Computed values

Within r2SCAN, MnFePt2Ni7 (Cm) is found to have a Mn–neighbour distance averaged over the 12 closest atoms of 2.545 Å and a Fe–neighbour distance averaged over the 12 closest atoms of 2.537 Å.
Within PBEsol, intermetallic CrMnNi4 (Amm2) (remark: doubtful) is found to have a Mn–neighbour distance averaged over the 12 closest atoms of 2.463 Å.
Within PBEsol, intermetallic Sc3MnCu2Pb3 (Amm2) is found to have a Mn–neighbour distance averaged over the 12 closest atoms of 3.041 Å.
intermetallic MnFe3Co10 (Pm) was studied in PBEsol (remark: doubtful), where its Mn–neighbour distance averaged over the 12 closest atoms equals 2.439 Å and its Fe–neighbour distance averaged over the 12 closest atoms equals 2.439 Å.
intermetallic MnFeCo5 (P2/m) was studied in PBEsol (remark: doubtful), where its Mn–neighbour distance averaged over the 12 closest atoms equals 2.431 Å and its Fe–neighbour distance averaged over the 12 closest atoms equals 2.431 Å.
Within PBEsol, MnFeCo4Pd2Ni8 (Fmmm) is found to have a Mn–neighbour distance averaged over the 12 closest atoms of 2.482 Å.
intermetallic Mn2PtNi6 (C2/m) was studied in PBEsol, where its Mn–neighbour distance averaged over the 12 closest atoms equals 2.530 Å.